* 2H-MoTe2 (P63/mmc), Be on Mo's site: hybrid DFT (HSE06) distance from the Be atom to its nearest neighbour, Te (charge +1) 2.49 Å, displacement of the Be atom from the lattice site (charge +1) 1.34 Å, distance from the Be atom to its nearest neighbour, Te (charge 0) 2.53 Å, displacement of the Be atom from the lattice site (charge 0) 1.22 Å, distance from the Be atom to its nearest neighbour, Te (charge -1) 2.53 Å, displacement of the Be atom from the lattice site (charge -1) 1.34 Å
* molybdenum carbide (Mo2C) (Pbcn), Nb dissolved, chemical potentials bounded by the elemental phases or spontaneous vacancy formation, competing compounds not considered: RPBE on r2SCAN geometries (remark: not checked against measurements) equilibrium activation energy of diffusion as an interstitial, from its most stable site (Mo-rich) 7.14 eV, equilibrium activation energy of diffusion as an interstitial, from its most stable site (C-rich) 7.42 eV
* bixbyite In2O3, vacant In site complexed with a substitutional Zr impurity at the In site, charge -1, spin 1/2, on the In site with 6 O at a mean 2.18 Å and the In site with 6 O at a mean 2.19 Å, about C1 symmetry, nucleus: In with 6 O at 2.12 to 2.22 Å, 2.16 Å from the atom with the most spin: r2SCAN on HSE06 geometries (remark: this charge is never the stable one) quadrupole coupling eQVzz/h of ¹¹⁵In -96.6 MHz, net spin on the atom (in its Voronoi cell) -0.007 electrons
* In-Ga-O in the amorphous phase (In:Ga at. ratio 1:5), In atom (bonded to 5 O at 2.06 to 2.18 Å), quenched structure 3, no defects: LAK on r2SCAN geometries (remark: such values missed their lab check, which had only other elements; a learned potential made the glass) quadrupole coupling C_Q of ¹¹⁵In 252 MHz